Calculated properties

1. V3WRe5Al (space group I4/mmm), (116) surface: r²SCAN specific surface energy 3.58 J/m^2
2. Cu1 O14 Pb3 Ru4(213̄1) slab (space group R3̄m): r²SCAN specific surface energy 1.02 J/m^2
3. Ir2Ga (space group P2/m), (100) surface: r²SCAN specific surface energy 1.72 J/m^2
4. pentaniobium trisilicide(1 1 4) slab (space group I4/mcm): r²SCAN specific surface energy 2.56 J/m^2
5. C1 Si3 Sr2 Th3(112̄0) slab (space group P6₃/mcm): r²SCAN specific surface energy 1.03 J/m^2
6. L12 TiPt₃(2 1 1) slab (space group Pm3̄m): r²SCAN specific surface energy 2.27 J/m^2
7. Ga2 Ge1 Li2 O8 Ti1(0 0 1) slab (space group P222₁): r²SCAN specific surface energy 1.09 J/m^2
8. Mo2 P1 Ti1(1 0 1) slab (space group I4̄2m): r²SCAN specific surface energy 2.32 J/m^2
9. Rh1 Sn1(2 1 0) slab (space group P2₁3): r²SCAN specific surface energy 1.19 J/m^2
10. As2 Ga1 In1(1 0 0) slab (space group Pmc2₁): r²SCAN+rVV10 specific surface energy 0.66 J/m^2
11. Cu1 Ga6 Ni3(011̄4) slab (space group P3m1), NM calculation: r²SCAN specific surface energy 1.41 J/m^2
12. TaPd12Al3 (space group P4/mmm), (113) surface: r²SCAN specific surface energy 1.71 J/m^2
13. Cu4 Si1 Sn1 Te6(1 0 0) slab (space group P1): r²SCAN+rVV10 specific surface energy 0.49 J/m^2
14. Cs2 Cu1 Ga1 Li2 Se4(0 1 0) slab (space group C222): r²SCAN specific surface energy 0.27 J/m^2
15. Ca24 Mg7 O32 Pd1(1 1 2̄) slab (space group C2/m): r²SCAN (remark: may be polar) specific surface energy 1.37 J/m^2
16. quaternary Heusler MnCoNiSn(3 1 1) slab: r²SCAN specific surface energy 1.76 J/m^2